Computed values

We ran DFT-LDA on B₄C₄CaTi (space group P4/m) ((001) in-plane biaxial strain of -3%) and found that its density of states within about 0.2 eV of the Fermi level is 0.138 states/eV per atom.

When AuRb (space group Pm3̄m) is calculated with PBE0, the calculated band gap is 0.9 eV.

When Al₄FeHgSe₈ (space group F4̄3m) is calculated with MACE-MPA-0 (machine-learned potential), the longitudinal speed of sound in a polycrystal is 4.234 km/s, the transverse speed of sound in a polycrystal is 2.056 km/s and the elastic Debye temperature is 243.3 K.

When In2PI (space group P-6m2) is calculated with revPBE, the calculated band gap is 0.7 eV.

We ran DFT (PBE) on GaInO₃ (space group R32) ((112̄0) in-plane biaxial strain of -1.5%) and found that its energy relative to the unstrained cell is 4.780 meV/atom and its mean in-plane stress, positive in tension is -4.221 GPa.

We ran DFT (PBEsol) on a two-dimensional (2D) nanosheet of In₄S₂SeTe (in-plane uniaxial ε = +2%, ⊥ shortest lattice translation) (remark: doubtful) and found that its ionization energy is 5.8 eV.

When AlGaO₃ (space group Cm) (-2.25% biaxial strain parallel to (100), zero out-of-plane strain) is calculated with DFT (PBEsol), the mean distance to the nearest neighbour is 1.805 Å, the shortest distance from Ga to its first shell of neighbours is 1.804 Å and the longest distance from Ga to its first shell of neighbours is 2.032 Å.

We ran PBE+D3 on Al₂NP (space group R3m) and found that its bulk modulus is 112 GPa.